Calculated properties

When ZrCl4 adsorbed on bare InP(110) (coverage 0.68 per nm², intact) is calculated with r2SCAN+rVV10 (remark: this method missed its lab check), the E$_{ads}$ (negative for stable adsorption) is -1.53 eV.
We ran r2SCAN-D4//ωB97X-D3(BJ) on electron-impact ion-pair formation from gas-phase WO$_{2}$I$_{2}$ giving WOI$_{2}$⁺ and O⁻ (remark: not checked against measurements) and found that its 0 K thermochemical threshold energy is 13.80 eV.
We ran r²SCAN on an In atom (neighbours O at 2.07, 2.08, 2.16 and 2.17 Å; nearest metal Zn at 3.09 Å; 1.92 Å from the defect) at an O vacancy (charge +1; the missing O was bonded to 2 In and 1 Ga; nearest metals Ga at 1.9 Å, In at 1.9 Å, In at 2.5 Å, Zn at 3.2 Å and In at 3.5 Å) in amorphous InGaZnO4 of low density (5.53 g/cm³) (remark: not checked against measurements; a learned potential made the glass; this method's Ga and In couplings were 30 to 70% too small in two measured radicals; the isotropic part lacks core polarization; this form is never the stable one in HSE06) and found that its isotropic hyperfine constant A$_{iso}$ of ¹¹⁵In is 933 MHz, its ¹¹⁵In HFCC (smallest-magnitude principal component) is 877 MHz, its intermediate-magnitude principal value of the ¹¹⁵In hyperfine tensor is 883 MHz and its strongest principal hyperfine coupling to the indium-115 nucleus is 1041 MHz.
We ran CCSD(T)//ωB97X-D3(BJ) on gas-phase dissociative attachment (e + ZrCl$_{3}$(OSiH$_{3}$) → SiH$_{3}$O + ZrCl$_{3}$⁻) (remark: not checked against measurements; a ground state's spin is unsure) and found that its 0 K thermochemical threshold energy is 4.37 eV.
When the reaction O-[C4H12NSi]* + AlMe3 → O-AlMe2* + [C4H12NSi]Me (AlMe3 = trimethylaluminium) at a full inhibitor layer of bis(dimethylamino)dimethylsilane (bound by SiMe2(NMe2)2 + H* → SiC4H12N* + C2H7N; 2.1 per nm²) on amorphous SiO$_{2}$ with 4.1 OH/nm² (1.45 nm² cell) is calculated with optB88-vdW//r2SCAN+rVV10 (remark: not checked against measurements; one patch of a glass that a learned potential made; the slab has a lower form), the apparent barrier (transition state vs. separated reactants) is 0.62 eV, the reaction barrier from the adsorbed state is 1.88 eV and the energy change of reaction from isolated reactants to adsorbed products is -1.49 eV.
We ran rev-vdW-DF2 on adsorbed (CH$_{3}$)$_{3}$CNH$_{2}$ on Mo(110) and found that its change in zero-point energy upon adsorption is 0.02 eV, its q$_{ads}$ (Bader) is 0.00 e, its ΔΦ$_{ads}$ at an area of 1.12 nm² per adsorbate is -1.09 eV and its largest harmonic frequency of the adsorbed species is 3338 cm-1.
When interstitially incorporated Zn in amorphous Ta$_{2}$O$_{5}$ (charge +2, mean over cells' lowest sites) is calculated with r²SCAN (remark: a learned potential made the glass), the q$_{Bader}$(Zn) is 1.41 e and the N↑ − N↓ is 0 μB.
When an O atom (neighbours Ga at 1.85 Å (which has 3 O), Zn at 1.97 Å (4 O), Zn at 2.03 Å (4 O), Zn at 2.20 Å (5 O); 2.97 Å from the defect) at an O vacancy (charge +1; the missing O was bonded to 1 Ga and 3 Zn; nearest metals Ga at 1.5 Å, Zn at 1.9 Å, Zn at 2.2 Å, Zn at 2.3 Å and Zn at 3.4 Å) in Ga-Zn-O in the amorphous phase (Ga:Zn at. ratio 1:5) is calculated with HSE06 on r2SCAN geometries (remark: a learned potential made the glass; this form is never the stable one in HSE06), the s-projected atomic spin population (PAW sphere) is 0.003 electrons and the p-electron spin moment of the atom within its PAW sphere is 0.071 electrons.
When CHC(ads) → C2(ads) + H(ads) on Si-terminated PtSi(011) (axes b < a < c) is calculated with RPBE//rev-vdW-DF2 (remark: not checked against measurements), the ΔE$_{rxn}$ (species adsorbed separately) is 1.04 eV.
When the gas-phase dissociation CH2CN⁺ → CN + CH2⁺ (parent molecule: cyanomethyl radical) is calculated with ωB97M-V//ωB97X-D3(BJ) (remark: not checked against measurements), the dissociation energy D_0 is 6.24 eV.
When hexagonal Ti (space group #194) (in tension along [0001], other stresses relaxed) is calculated with r²SCAN (remark: this method missed its lab check; in r2SCAN the structure is unstable, or nearly so, even before it's strained; another distortion may set in much earlier; sensitive to the electronic smearing; earlier instabilities weren't tested), the ideal tensile strength (first maximum of the true stress) is 25.5 GPa and the normalised ideal strength σ$_{id}$/E is 0.163.
We ran transition-state theory on RPBE//r2SCAN+rVV10 on the etch step (*Si)2(*SiH)SiH + HBr(g) → (*Si)2(*SiH)SiBr + H2(g) (HBr replacing H) on Si(100)-(2×1) surface with every surface dimer terminated by one H per atom (1.18 nm² cell) (remark: r2SCAN+rVV10 missed its lab check on barriers) and found that its log10 of the rate per empty site in s⁻¹ for gas-phase reactant at 1 Torr crossing the barrier at 25 °C is -21.6, its log10 of the rate per empty site in s⁻¹ for gas-phase reactant at 1 Torr crossing the barrier at 250 °C is -11.0 and its log10 of the rate per empty site in s⁻¹ for gas-phase reactant at 1 Torr crossing the barrier at 600 °C is -5.2.
When the gas-phase dissociative electron attachment e⁻ + GeF4(OMe2) → GeF3(OMe2)⁻ (as loosely held pieces) + F is calculated with B2GP-PLYP-D3(BJ)//ωB97X-D3(BJ) (remark: not checked against measurements), the 0 K thermochemical threshold energy is 1.71 eV.
When the HF$_{2}$⁻-induced splitting of the Si–N bond of the water-solvated silicon nitride cluster Si(NH$_{2}$)$_{2}$(OH)-NHSiH$_{3}$ (3 further explicit waters, etchant at 1 mol/L, associative path) is calculated with r2SCAN-D4/SMD//B3LYP-D4 (remark: this method missed its lab check; in ωB97M-V/SMD it lies below a neighboring minimum, so is no barrier from that side), the relative Gibbs energy of TS2 (hydrogen transfer, 25 °C, separated reactants as zero) is 23.3 kJ mol⁻¹, the ΔG(separated reactants → H-transfer TS3) at 25 °C is 26.6 kJ mol⁻¹ and the free energy of the Si–N bond-breaking transition state TS4 relative to the isolated reactants at 25 °C is -2.4 kJ mol⁻¹.
When the reaction AlCl3(PMe3)* + PMe3(g) → AlCl3(PMe3)2* at a top Al atom (originally bonded to 3 O) on amorphous Al$_{2}$O$_{3}$ at zero adsorbate coverage (1.11 nm² cell) is calculated with r2SCAN+rVV10 (remark: not checked against measurements; a state may be metastable; one patch of a glass that a learned potential made), the energy change on ligand uptake is -0.21 eV.
When an ordered monolayer of the phosphonic acid C4H11O3P (R-PO(OH)2 → RPO3* + H2, R = butyl) on pristine (110) facet of W (4.72 molecules per nm², 1 per cell) is calculated with rev-vdW-DF2 (remark: not checked against measurements), the per-molecule reaction energy ΔE$_{r}$ (from the uncoated surface and gaseous reactant, ΔE$_{r}$ < 0 favorable) is -3.66 eV, the area-normalised energy of reaction between the uncoated substrate and the vapour (negative when exothermic) is -17.2 eV/nm² and the work function of the bare surface is 5.09 eV.